Calculated properties

MgTl2SnS4 (I-42m), neutral S_{i}, 32-atom cell, from the pure elements
functional: HSE06
remark: doubtful: it includes the strain energy of another functional's geometry
defect formation energy: 1.2 eV

K2LaO6I (Fm-3m), neutral I_{i}, 40-atom cell, from the pure elements
functional: LDA
remark: doubtful: it includes the strain energy of another functional's geometry
defect formation energy: 4.3 eV